Computed values

## SiH2(NEt2)2 adsorbed on bare TiN(100), coverage 0.56 per nm², intact
r2SCAN+rVV10 results
shortest adsorbate–surface N–Ti distance: 2.48 Å
shortest adsorbate–surface H–Ti distance: 2.00 Å
shortest adsorbate–surface Si–N distance: 1.76 Å
largest Si-H bond length change upon adsorption: 0.111 Å
largest Si-N bond length change upon adsorption: 0.109 Å
largest C-N bond length change upon adsorption: 0.029 Å